Simulation summary

When La2Cu2GeSn in P-6m2 is calculated with SG4, the D(E) averaged from about 0.2 eV below to about 0.2 eV above E_F is 0.379 states/eV per atom.

We ran PET-MAD-S 1.6 (machine-learned potential) on Al2GeMgN4 in I-4 and found that its softest optical mode frequency at q = 0 (negative if unstable) is 284.9 cm^-1.